HSE06 hybrid DFT predicts that triclinic InHf2NbO8 [P1] has a calculated Eg of 4.73 eV.
r2SCAN meta-GGA predicts that KCaBi [P4/nmm] has a calculated Eg of 1.40 eV.
DD-r²SCANH with spin-orbit coupling gives tetragonal Ra2HfO4 [I4/mmm] a calculated Eg of 5.71 eV.
DFT (PBE) predicts that tetragonal KMn2S2 [I4/mmm] has a calculated Eg of 0.00 eV.
r2SCAN meta-GGA gives hexagonal Mn2SiB2 [P6_3/mmc] a calculated Eg of 0.00 eV.
HSE06 hybrid DFT predicts that cubic perovskite KPbCl3 has a calculated Eg of 2.66 eV.
HSE06 hybrid DFT predicts that Na4AsI [P4/mmm] has a calculated Eg of 1.12 eV.
HSE06 hybrid DFT predicts that monoclinic B3Se2S3I [P2_1/m] has a calculated Eg of 1.75 eV.
r2SCAN meta-GGA predicts that rhombohedral ScGaF6 [R-3] (NM calculation) has a calculated Eg of 7.42 eV.
HSE06 hybrid DFT predicts that trigonal InTaI6 [P-31c] has a calculated Eg of 0.00 eV.
r2SCAN meta-GGA gives triclinic Cs2KP7 [P1] a calculated Eg of 2.31 eV.
GW (G₀W₀@r²SCAN) gives modified spinel Mg2SiO4 a calculated Eg of 8.36 eV. Experiment gives Mg2SiO4 (forsterite, Pnma) a band gap of 8.7 eV (300 K, normal-incidence specular reflectance).